crystal & symmetry & case & method & average Sb 3d5/2 binding energy (core-hole method) [eV] & site-to-site spread in Sb 3d5/2 binding energy (max − min) [eV] \\
\hline
NaVSb2 & P-6m2 & element: Sb & r2SCAN, with a core hole & 527.75 & 0.53 \\
LiLaSb2 & P4/nmm & element: Sb & r2SCAN, with a core hole & 526.95 & 1.04 \\